DFT results

Within optB86b-vdW on r2SCAN geometries, rhodium diffusing by the vacancy mechanism in titanium diboride (TiB2) (P6/mmm, hexagonal) (replacing titanium, with a titanium-site vacancy as its partner) (remark: not checked against measurements; may not be converged with the cell's size) is found to have an Eb(solute–vacancy), with Eb > 0 for attraction of 0.63 eV. Within optB86b-vdW on r2SCAN geometries, ruthenium diffusing by the vacancy mechanism in hafnium carbide (HfC) (Fm-3m, cubic) (replacing carbon, with a carbon-site vacancy as its partner) (remark: not checked against measurements) is found to have an Eb(solute–vacancy), with Eb > 0 for attraction of 0.54 eV.